First-principles data

Al₂PtW₄Nb (Pm) by HSE06 -> calculated band gap 0.00 eV